{"formula": "chalcopyrite CuBS2", "case": "(1 1 0) facet", "xc": "r2SCAN+rVV10", "specific surface energy [J/m²]": 0.56}
{"formula": "GeSi3O8", "sg": "P3_221, #154", "case": "(10-10) facet", "xc": "r²SCAN", "specific surface energy [J/m²]": 1.23}
{"formula": "LiAg6F12", "sg": "R-3, #148", "case": "(10-11) facet", "xc": "r²SCAN", "specific surface energy [J/m²]": 0.36}
{"formula": "HfO2", "sg": "Pca21", "case": "gap: G0W0, wavelength: 532, thickness: 500", "xc": "G₀W₀@r2SCAN", "theoretical G0W0 band gap used for the scissor correction of the spectrum [eV]": 6.52, "lab value": "HfO2 (monoclinic, P21/c): band gap = 5.8 eV"}